Calculated properties

PBEsol gives a Co_{Pd} center (site 4 of 4) in Pd9CuBi2 [P4/mmm] (substituted fraction x = 1/18) a density of electronic states g(E) within roughly 0.4 eV on either side of the Fermi level of 0.687 states/eV per atom, a spin polarization near E_F of -24.00 %, a net spin magnetization integrated over the cell of 2.701 Bohr magnetons and a largest on-site spin moment of 1.865 Bohr magnetons. vdW-DF-cx predicts that W2TiSiC4 [P3m1] (remark: doubtful: the average over energy may be far from the value at the Fermi level itself, and can even change the other way) has a density of electronic states g(E) within roughly 0.4 eV on either side of the Fermi level of 0.418 states/eV per atom. OFR2 predicts that a Li_{Cu} center (next to 4 Co and 8 Cu) in Co3AgCu3 [I4mm] (substituted fraction x = 1/15) has a density of electronic states g(E) within roughly 0.4 eV on either side of the Fermi level of 0.676 states/eV per atom, a spin polarization near E_F of -56.29 %, a net spin magnetization integrated over the cell of 25.64 Bohr magnetons and a largest on-site spin moment of 1.760 Bohr magnetons. r2SCAN+rVV10 predicts that Zr6CoSi2 [P31m] has a density of electronic states g(E) within roughly 0.4 eV on either side of the Fermi level of 0.987 states/eV per atom. r2SCAN+SOC gives a Bi_{Ta} center in TiTaSn4 [I4/mcm] (substituted fraction x = 1/4) a density of electronic states g(E) within roughly 0.4 eV on either side of the Fermi level of 0.582 states/eV per atom. r2SCAN+SOC gives a W_{Nb} center in NbMo5 [C2/m] (substituted fraction x = 1/6) a density of electronic states g(E) within roughly 0.4 eV on either side of the Fermi level of 0.527 states/eV per atom. PBEsol gives Ta4Mn5Al [P4/mmm] a density of electronic states g(E) within roughly 0.4 eV on either side of the Fermi level of 0.733 states/eV per atom, a spin polarization near E_F of -33.90 % and a largest on-site spin moment of 0.761 Bohr magnetons. HSE12s gives Ta2Nb3C2N3 [P3m1] a density of electronic states g(E) within roughly 0.4 eV on either side of the Fermi level of 0.369 states/eV per atom. PBEsol gives a neutral In vacancy (next to 10 In and 2 Y) in YIn7 [Fm-3m] (32-atom cell) a density of electronic states g(E) within roughly 0.4 eV on either side of the Fermi level of 0.491 states/eV per atom. HSEsol predicts that a neutral V_{Ti} center in ordered Hf0.5Ti0.5Al2 [F-43m] (48-atom supercell) has a density of electronic states g(E) within roughly 0.4 eV on either side of the Fermi level of 0.279 states/eV per atom. r2SCAN gives a neutral V_{Ag} center in CsNpAgS3 [Cmcm] (36-atom supercell) a density of electronic states g(E) within roughly 0.4 eV on either side of the Fermi level of 0.355 states/eV per atom, a spin polarization near E_F of 83.42 %, a net spin magnetization integrated over the cell of 17 Bohr magnetons and a largest on-site spin moment of 2.970 Bohr magnetons. HSE06 predicts that a neutral Sn vacancy in Ag3CuCo2Sn2 [R-3m] (32-atom cell) has a density of electronic states g(E) within roughly 0.4 eV on either side of the Fermi level of 0.242 states/eV per atom, a spin polarization near E_F of -9.12 % and a largest on-site spin moment of 1.973 Bohr magnetons.